Simulation summary

[r²SCAN+rVV10] rutile-type SnO2(110) slab with 7.0 HCl per nm² adsorbed on its originally bare surface, lateral cell area of 1.29 nm² (remark: a rebuilt layer, which a real surface needn't reach; from a provisional projection; sensitive to the slab's thickness): Cl-Sn ICOHP (avg.), added Cl attached to 1 Sn = -5.18 eV, ICOBI-derived mean bond order of Cl–Sn bonds formed by added Cl having 1 Sn in the first coordination shell = 0.69